| Crystal | Space group | System | expt. | Theory | Remark | Result |
|---|---|---|---|---|---|---|
| SmOF | Pnma | - | SmOF (phase not stated): refractive index 1.82 (at 589 nm) | HSE06 hybrid DFT | - | optical permittivity ε_opt 3.38; refractive index n 1.84; birefringence magnitude 0.009; normal-incidence reflectance below the band gap 0.087; clamped-ion polarisability 4.19 Å³ per formula unit |
| hexagonal GaBaAsO | P63mc, hexagonal | - | - | r2SCAN meta-GGA | - | elastic stiffness constant C11 108 GPa; elastic stiffness constant C12 45.7 GPa; elastic stiffness constant C13 34.1 GPa; elastic stiffness constant C33 88.4 GPa; elastic stiffness constant C44 31.8 GPa |
| triclinic V5MgO12 | P1, triclinic | - | - | r2SCAN+U | without LO-TO splitting | maximum zone-center phonon frequency (no LO-TO splitting) 984 cm^-1 |
| Ba2VF6 | P21/c | - | - | r2SCAN+U | - | μ_V 2.22 μB |
| trigonal Au3RbSe2 | P-3m1, trigonal | - | - | r2SCAN+rVV10 | without LO-TO splitting | maximum zone-center phonon frequency (no LO-TO splitting) 245 cm^-1 |
| orthorhombic ZnMg2O3 | Cmc21, orthorhombic | - | - | r2SCAN meta-GGA | - | F_vib including zero-point energy at 50 K 70 meV per atom; F_vib including zero-point energy at 100 K 69 meV per atom; F_vib including zero-point energy at 200 K 62 meV per atom; F_vib including zero-point energy at 298 K 48 meV per atom; F_vib including zero-point energy at 600 K -31 meV per atom; F_vib including zero-point energy at 1000 K -190 meV per atom |
| GaAl4P5 | Imm2 | at 300 K | - | r2SCAN meta-GGA | - | Λ_median of heat-carrying phonons 320 nm; median heat-carrier speed 3.8 km s⁻¹; median τ of heat-carrying phonons 80 ps |
| monoclinic calcium metaniobate (CaNb2O6) | C2/m, monoclinic | - | - | r2SCAN meta-GGA | - | 1D u_rms(Ca) at 298 K 0.093 Å; 1D u_rms(Nb) at 298 K 0.065 Å; 1D u_rms(O) at 298 K 0.092 Å |
| orthorhombic nickel selenate (NiSeO4) | Cmcm, orthorhombic | absolute temperature 600 K | - | r2SCAN+U | - | force from third-order IFCs as % of that from second-order IFCs at classical thermal displacements 20; percentage share of four-phonon interactions in the scattering of heat-conducting phonons 8; percentage contribution of tunneling to thermal conductivity 7 |
| orthorhombic lithium orthoniobate (Li3NbO4) | Pmn21, orthorhombic | - | - | r2SCAN meta-GGA | signs depend on the cell's orientation | piezoelectric tensor component e15 -0.15 C/m2; piezoelectric tensor component e24 -0.17 C/m2; piezoelectric tensor component e31 -0.29 C/m2; piezoelectric tensor component e32 -0.24 C/m2; piezoelectric tensor component e33 1.30 C/m2 |
| trigonal Bi2SrBa2 | P-3m1, trigonal | absolute temperature 600 K | - | r2SCAN+rVV10 | - | lattice thermal conductivity 0.48 W/(m K); κL (isotopically pure) 0.48 W/(m K); lattice thermal conductivity at a grain size of 100 nm 0.40 W/(m K); phonon thermal diffusivity Dph 0.52 mm²/s; CV/V 0.93 MJ/(m³ K); heat-capacity-weighted anharmonic linewidth (% of frequency) 7.3 |
| tetragonal RuFeO4 | I41md, tetragonal | absolute temperature 300 K | - | r2SCAN+U | - | lattice thermal conductivity 15 W/(m K); κL (isotopically pure) 15 W/(m K); lattice thermal conductivity at a grain size of 100 nm 9.1 W/(m K); phonon thermal diffusivity Dph 5.1 mm²/s; CV/V 2.95 MJ/(m³ K); heat-capacity-weighted anharmonic linewidth (% of frequency) 1.7 |
| monoclinic gallium tantalate (GaTaO4) | C2/m, monoclinic | absolute temperature 300 K | - | r2SCAN meta-GGA | - | frequency ω at which the normalized cumulative κL of 100 nm grains reaches 50% 80 cm^-1; frequency ω at which the normalized cumulative κL of 100 nm grains reaches 90% 269 cm^-1 |
| tetragonal MgNa2B4N4H20 | I41/a, tetragonal | electron transport | - | HSE06 + spin-orbit coupling | - | peak τ-scaled power factor σS²/τ at 300 K 4.6 ×10¹⁰ W/(m K² s); peak τ-scaled power factor σS²/τ at 600 K 11 ×10¹⁰ W/(m K² s); peak τ-scaled power factor σS²/τ at 900 K 15 ×10¹⁰ W/(m K² s) |
| monoclinic ordered Ga0.75Al0.25N | Pm, monoclinic | - | - | r2SCAN meta-GGA | - | percent change in lattice parameter a per 1% change in volume 0.33; percent change in lattice parameter b per 1% change in volume 0.34; percentage change in lattice constant c for a volume change of 1% 0.33 |
| orthorhombic MgLa2S4 | Pnma, orthorhombic | absolute temperature 600 K | - | r2SCAN+rVV10 | - | force from third-order IFCs as % of that from second-order IFCs at classical thermal displacements 28; percentage share of four-phonon interactions in the scattering of heat-conducting phonons 13; percentage contribution of tunneling to thermal conductivity 18 |
| tetragonal Co2Na5S4Br | I4mm, tetragonal | - | - | r2SCAN meta-GGA | without LO-TO splitting | maximum zone-center phonon frequency (no LO-TO splitting) 313 cm^-1 |
| tetragonal strontium nickel molybdate | - | - | - | r2SCAN+U | - | total magnetic moment per atom 0.00 μB per atom |
| monoclinic CuCaSrO3 | C2/m, monoclinic | absolute temperature 600 K | - | r2SCAN meta-GGA | - | a-axis κph within one 100 nm crystallite 2.7 W/(m K); lattice thermal conductivity κL of an individual 100 nm crystallite along the b axis 3.4 W/(m K); lattice contribution to the thermal conductivity along c within one grain of size 100 nm 2.2 W/(m K) |
| BaCaZnF6 | Imma | - | - | r2SCAN meta-GGA | - | Froehlich coupling parameter of the electron polaron 5.08; polaronic binding energy of a conduction electron 212 meV; polaron mass for electrons 2.2 m_0; Fröhlich coupling constant α for holes 11.4; mean longitudinal optical phonon energy 39 meV |
| TaNiP | Pnma | - | - | r2SCAN + spin-orbit coupling | The undoped crystal's own electrons and holes change the coefficient by 10 μV/K or more up to 10²¹ per cm³ at 300 K, up to 10²¹ at 600 K and up to 10²¹ at 900 K, and the second set's often at heavier doping and lower temperature too. Those values hang on the overlap, and on giving electrons and holes the same relaxation time. r2SCAN can close a real gap. HSE06 gives these bands no gap | intrinsic Seebeck coefficient at 300 K with DOS scattering -14 uV/K; intrinsic Seebeck coefficient at 600 K with DOS scattering -15 uV/K; intrinsic Seebeck coefficient at 900 K with DOS scattering -11 uV/K |
| monoclinic InZnAgTe3 | Cm, monoclinic | - | - | r2SCAN+rVV10 | - | F_vib including zero-point energy at 50 K 19 meV per atom; F_vib including zero-point energy at 100 K 10 meV per atom; F_vib including zero-point energy at 200 K -20 meV per atom; F_vib including zero-point energy at 298 K -62 meV per atom; F_vib including zero-point energy at 600 K -234 meV per atom; F_vib including zero-point energy at 1000 K -523 meV per atom |
| rhombohedral MnCa4F10 | R-3m, rhombohedral | - | - | r2SCAN+U | - | total magnetic moment per atom 0.00 μB per atom |
| monoclinic Ge3F8 | P21/c, monoclinic | electron transport | - | r2SCAN + spin-orbit coupling | - | 600 K Seebeck coefficient when doped to 1e+18 carriers per cubic centimeter -698 uV/K; 600 K Seebeck coefficient when doped to 1e+19 carriers per cubic centimeter -500 uV/K; 600 K Seebeck coefficient when doped to 1e+20 carriers per cubic centimeter -303 uV/K; 600 K Seebeck coefficient when doped to 1e+21 carriers per cubic centimeter -115 uV/K |